First-principles data

formula; case; theory; remark; Fermi contact term for ⁶⁹Ga [MHz]; anisotropic part (A∥ − a_iso)/2 of the ⁶⁹Ga hyperfine interaction [MHz]
beta-Ga2O3; Sr substituting for Ga (Sr_{Ga}), charge +1, spin 1, on the Ga site with 6 O at a mean 2.00 Å, about Cs symmetry, nucleus: Ga with 6 O at 1.93 to 2.07 Å, 2.07 Å from the atom with the most spin, mean of 2 alike; r2SCAN on HSE06 geometries; "a lower, rearranged state exists; the isotropic part lacks core polarization; in a test radical the isotropic part was over 25% off the all-electron value"; -18.0; 0.21
GaN; Sr substituting for Ga (Sr_{Ga}), charge +1, spin 1, about Cs symmetry, nucleus: Ga with 4 N at 1.93 to 1.95 Å, 4.64 Å from the atom with the most spin, mean of 2 alike; DFT-HSE06; "rough, as it's sensitive to the k-mesh; the isotropic part lacks core polarization"; -3.61; 1.53